compound  space group  system  functional  remark  result
In<sub>4</sub>Ga<sub>3</sub>P<sub>6</sub>As  Imm2  substitutional Sb impurity at the P site (SbP) (site 6 of 6), sublattice concentration 1/12  vdW-DF3-opt2  -  calculated largest energy gap near the Fermi level 0.269 eV; calculated energy separation between the highest filled and lowest empty states 0.269 eV
Ag<sub>2</sub>Cu<sub>4</sub>BiAsSe<sub>8</sub>  Amm2  -  LDA  doubtful: it includes the strain energy of another functional's geometry  mixing energy relative to AgCu<sub>2</sub>AsSe<sub>4</sub> and AgCu<sub>2</sub>BiSe<sub>4</sub> in the I-42m structure 8.808 meV atom⁻¹